Calculated properties

compound & symmetry & theory & E$_f$ [eV/atom] \\
\hline
InScN$_2$ & I-42d, No. 122 & PET-OMAD-S (machine-learned potential) & -0.87 \\